Task: estimate the HSE06+D3 result for ilmenite FeTiO3 (remark: D3 may have made this false).
Answer: formation energy per atom -2.6 eV/atom
In the lab, it shows a formation enthalpy of -1207.1 kJ/mol (298 K).

Q: What does OFR2 give for skutterudite CoAs3 (space group Im-3)?
A: The bulk modulus is 130 GPa.
When it is measured, the bulk modulus is 101 GPa (skutterudite).